Crystal & Space group & Functional & Remark & DOS within ~0.2 eV of EF [states/eV per atom] \\
\hline
Nb₅Mo₃ & P4/mmm, no. 123 & OFR2 & doubtful: the k-mesh, or the interpolation on it, may be too coarse & 0.814 \\